Compound, Symmetry, System, Theory, Mean outward displacement of first-shell atoms from the defect site [angstrom], Largest atomic shift in the host crystal [angstrom]
monoclinic LiAgTa2Te6, "C2/m, No. 12", "V_Te× (next to 2 Li, 3 Ta and 7 Te), 30-atom supercell", PBEsol, 0.050, 0.739
Be2TaVB2, P-6m2, "neutral Ta-on-Be antisite, 24-atom cell", PBEsol, 0.103, 0.332
monoclinic ordered Ge0.2Si0.8, "C2, No. 5", "V_Ge×, 30-atom supercell", PBEsol, -0.399, 0.524
orthorhombic ordered Sn0.5Si0.5O2, "Cmmm, No. 65", "V_Si×, +2% biaxial strain in the (001) plane ({001} in the parent tetragonal cell), 24-atom supercell", PBEsol, 0.221, 0.368
monoclinic ordered ZnS0.2Se0.4Te0.4, "Cm, No. 8", "V_Zn× (next to 4 Te), 30-atom supercell", PBEsol, -0.267, 0.285
orthorhombic HfWO5, "Pmma, No. 51", "W_Hf×, 28-atom supercell", PBEsol, -0.118, 0.168
rhombohedral Rb2Sn2O3, "R-3m, No. 166", "V_Sn×, 28-atom supercell", PBE, 0.311, 0.475
orthorhombic ordered K0.2Na0.8Cl, "Immm, No. 71", "V_Na× (site 1 of 2), 30-atom supercell", PBEsol, 0.218, 0.290
tetragonal Ru2CoCuAl8, "P4/mmm, No. 123", "Cu_Al×, 24-atom supercell", PBE, -0.048, 0.145
alpha-tellurium dioxide, "P41212, No. 92", "V_O×, 24-atom supercell", PBEsol, -0.131, 0.256
SnSi4C5, I-4, "neutral Sn-on-Si antisite, 30-atom cell", PBEsol, 0.201, 0.211
orthorhombic ordered InP0.25Sb0.75, "Pmm2, No. 25", "V_Sb× (site 1 of 2), 32-atom supercell", PBE, -0.162, 0.883
InGaAs2, P3m1, "neutral As-on-In antisite (site 2 of 2), 32-atom cell", PBE, -0.013, 0.035
cubic YTh3, "Pm-3m, No. 221", "V_Th×, 32-atom supercell", r²SCAN, 0.005, 0.033
TiIrSi2, P21/m, "neutral Ir-on-Si antisite (6-fold site), 32-atom cell", r²SCAN, 0.183, 0.598
rhombohedral Zn2PBr, "R3m, No. 160", "P_Br×, 28-atom supercell", PBEsol, -0.426, 0.630